DFT results

| crystal | symmetry | case | method | remark | result |
|---|---|---|---|---|---|
| orthorhombic Ba5P2O2 | Ima2 | - | a fit to the RPA's screening (on r²SCAN's bands) | - | inverse screening radius 1.16 Å⁻¹ |
| monoclinic Bi3SbTe6 | P2_1/m | - | r²SCAN+rVV10 | - | magnetic moment per atom 0.00 μB/atom |
| hexagonal PbTi4C3 | P6_3/mmc | - | r²SCAN+rVV10 | - | theoretical density 7.12 g/cc; energy relative to the most stable decomposition products 5 meV/atom; cohesive energy (E_coh) 6.61 eV per atom; DOS at E_F 0.32 per eV per atom |
| Hf6C5 | C2/m | (10-1) surface | r²SCAN | - | work function Φ 3.48 eV |
| rhombohedral Al15WSb12As4 | R3m | - | r²SCAN+rVV10 | - | bulk modulus 61 GPa |
| triclinic Ni3CuO6 | P-1 | - | r²SCAN | - | weighted surface energy of the Wulff shape 0.979 J/m²; fraction of the Wulff shape covered by the predominant {hkl} family 28 %; equilibrium crystal shape (ECS) flatness 1.15; 5 nm particle formation energy -0.858 eV per atom |
| orthorhombic AlGaO3 | Pna2_1 | - | r²SCAN | - | E_f -2.67 eV per atom |
| Th2ZnGa3 | Fmmm | - | r²SCAN+rVV10 | - | shear modulus G 73 GPa; Young's modulus (Y) 177 GPa |
| orthorhombic InCdAsS | Pmn2_1 | - | HSE | - | calculated direct band gap 0.86 eV; calculated energy gap including spin-orbit interaction 0.84 eV |
| Ti7WAl24 | P4/mmm | - | r²SCAN | - | E_f -0.41 eV per atom |
| rhombohedral In4Pd10Mn5Sb | R-3m | - | r²SCAN | - | magnetic moment per atom 1.11 μB/atom |
| brownmillerite-type In2Sr2O5 | - | N substituting for O | the study of a defect (r²SCAN, against HSE06's band edges) | - | energy of formation of the defect with the Fermi energy at the gap centre, in the growth limit that favours it 2.63 eV |
| tetragonal MnMo4Ta5 | P4/mmm | - | r²SCAN | - | E_f -0.16 eV per atom |
| orthorhombic Al2CaSr5O8F2 | Fmm2 | - | r²SCAN | - | bulk modulus 103 GPa |
| orthorhombic Nb2TaB4 (112) | Immm | - | r²SCAN | - | work function Φ 4.33 eV |
| Ho3GaS6 | Cmc21 | (110) surface | r²SCAN+rVV10 | 4f levels left out | EA (semi-local DFT) 3.57 eV; ionization energy (IE) calculated with a semilocal XC functional 5.99 eV |
| CuPt-ordered AlGaAs2 | - | - | HSE | - | calculated direct band gap 1.72 eV |
| orthorhombic GaSbO4 (gallium antimonate) | Cmmm | (100) face | HSE06, as a correction to r²SCAN+rVV10 | - | HSE06-calculated ionization energy (IE) 9.44 eV; electron affinity χ calculated with HSE06 6.39 eV |
| PtTi3N2 | P63/mmc | (10-10) surface | r²SCAN | on (10−10), O next to Ti, H to Pt and Ti | H2O dissociation barrier relative to the adsorbed molecule at the r2SCAN level 0.18 eV; E_FS(H2O dissociation, adjacent fragments, r²SCAN) -2.21 eV; TS energy for H2O bond scission calculated with the r2SCAN meta-GGA -0.697 eV |
| alpha-TiY2O5 | - | - | HSE | - | calculated band gap E_g 5.25 eV |
| rocksalt scandium nitride (100) | - | - | RPBE | - | O adsorption energy (RPBE) 1.195 eV |
| orthorhombic GaFe5 (010) | Cmmm | - | r²SCAN | - | E_ads(O) from r2SCAN -1.108 eV |
| orthorhombic Mg2PO4Cl | Pna2_1 | - | HSE | - | calculated band gap E_g 6.95 eV |
| cubic Mg2GdCa (110) | Fm-3m | - | r²SCAN+rVV10 | - | work function Φ 3.41 eV |
| Ni3Ga7 | Im-3m | (111) surface, no spin | r²SCAN | - | work function Φ 4.26 eV |
| MgHf5N6 | C2/m | dilute Ga solute | r²SCAN | - | ΔH_sol(Ga) 2.18 eV; enthalpy of solution of Ga at saturation 2.18 eV; Ga-induced volume change per dopant atom -2.6 Å^3 |
| tetragonal Cr4CaC4 (100) | I4/m | - | r²SCAN+rVV10 | - | specific surface energy 2.10 J/m² |
| tetragonal AlGaHgS4 (101) | I-4 | - | r²SCAN | - | specific surface energy 0.49 J/m² |
| tetragonal InZnTi2 (211) | P4/mmm | - | r²SCAN | - | specific surface energy 1.69 J/m² |
| AgAlGeSe4 | I-4 | - | HSE | - | calculated direct band gap 1.52 eV |
| Ca2SiS4 | Pnma | neutral S vacancy, S-rich | r²SCAN | - | ΔE_f 3.44 eV |
| rhombohedral Au6PtBa12 | R-3 | - | r²SCAN+rVV10 | - | magnetic moment per atom 0.00 μB/atom |